First-principles data

Task: estimate the r²SCAN+U result for AlNi8Ge7Te8O48 in P312, no. 149.
Answer: formation energy from the elements -1.46 eV/atom

Task: estimate the RPBE result for the (012) face of Co4Ni8Na3KO16 in Cmmm, no. 65.
Answer: adsorption energy of atomic hydrogen at the GGA-RPBE level -0.50 eV